Calculated properties

PET-OMat-S (machine-learned potential) predicts that Li substituting for Be (site 3 of 3) in Be3Te2S (Cc) (1 in 18) has a substitution energy of -0.35 eV.
PBEsol+D3 predicts that In_i (q = 0) in ε-InSe (biaxial ε∥ = +2% on (0001), 32 atoms/cell) has a calculated gap between filled and empty levels of 0.000 eV.
PBEsol predicts that H_i (q = 0) in Ge2PbSi (P1) (supercell of 32 atoms) (remark: doubtful) has a density of states within about 0.4 eV of the Fermi level of 0.151 states/eV per atom.
HSE06@PBE predicts that the (001) surface of PtSiS (P213) (5.8 Å film) has an ionization energy of 6.06 eV.
AM05 gives Ti2N2S (Cmc21) a volume of 17.7 Å³/atom.
PBEsol predicts that B_C in C2TaTi (R-3m) (1/14 substitution) has a lattice constant a of 3.102 Å, a lattice constant c of 15.13 Å, a mean distance from the doped site to its 6 nearest neighbours of 2.219 Å and a change in volume per atom of 0.659 %.
HSE06@PBE predicts that the (11-20) surface of CdHgBeTe3 (P3m1) (8.9 Å film) has a calculated band gap of 1.87 eV.
revPBE+D3(BJ) gives the (11-20) facet of AlInO3 (R3c) (10.2 Å thick) an ionization energy of 6.35 eV.
r2SCAN predicts that a neutral S vacancy in NbMoS2Se2 (P-6m2) (24-atom cell, from the pure elements) (remark: doubtful: it includes the strain energy of another functional's geometry) has a formation energy of 2.42 eV.
LDA gives the (111) surface of CeB6 (Pm-3m) (7.1 Å film) (remark: doubtful) a density of states within about 0.2 eV of the Fermi level of 0.729 states/eV per atom and a spin polarisation near the Fermi level of 52.75 %.
PET-OMat-S (machine-learned potential) gives Cu3S3SeV (R3m) a transverse speed of sound in a polycrystal of 2.420 km/s and an elastic Debye temperature of 293.0 K.
SevenNet-0 (machine-learned potential) gives the (11-20) facet of LaO6Y3 (P3m1) (7.4 Å thick) a surface energy of 1.09 J/m2.
PBEsol predicts that the (10-10) surface of Mg2ZnO3 (P-3m1) (10.4 Å film) has a mean distance to the nearest neighbour of 1.991 Å, a distance between the film's outermost nuclei of 9.457 Å and a shortest distance between two atoms of 1.872 Å.
WC gives Zn substituting for Ga (site 1 of 4) in Ga4AlP4As (Cm) (1 in 12) a calculated widest gap near the Fermi level of 1.118 eV and a calculated gap between filled and empty levels of 0.000 eV.
PBEsol predicts that the (11-20) facet of ordered PbS0.8Se0.2 (R-3m) (8.4 Å thick) has a mean distance to the nearest neighbour of 2.737 Å, a distance between the film's outermost nuclei of 6.334 Å and a shortest distance between two atoms of 2.717 Å.
PBE gives TiW3 (Fm-3m) (remark: doubtful: it includes the strain energy of another functional's geometry) an energy of mixing from W and Ti in the Im-3m structure of -90.30 meV/atom.
PBEsol gives the (11-20) facet of ordered Cd0.5Hg0.5S (R3m) (4.1 Å thick) an ionization energy of 5.73 eV.
r2SCAN gives the (010) surface of Zn5S3SeTe (Imm2) (5.9 Å film) an ionization energy of 5.32 eV.
LDA (VWN) gives the (110) surface of FeCu (P4/mmm) (8.7 Å film) a density of states within about 0.2 eV of the Fermi level of 1.015 states/eV per atom, a spin polarisation near the Fermi level of -58.78 % and a largest spin moment on one atom of 2.787 μB.
PET-OMat-S (machine-learned potential) gives Ag substituting for Li in Li (Im-3m) (1 in 54) a substitution energy of -0.60 eV.
MACE-MPA-0 (machine-learned potential) gives Mg_Li in ordered Na0.5Li0.5Ba0.75Sr0.25H3 (P-4m2) (1/4 substitution) a substitution energy of 0.37 eV.
PBEsol predicts that the (001) facet of rock salt SbY (18.4 Å thick) has a mean distance to the nearest neighbour of 3.029 Å, a distance between the film's outermost nuclei of 15.54 Å and a shortest distance between two atoms of 2.970 Å.
PBE predicts that a sheet of Pt2S2TeSe (remark: doubtful) has an ionization energy of 6.21 eV.
PBE0@PBE gives K4HgP2 (R-3m) a calculated band gap of 2.32 eV.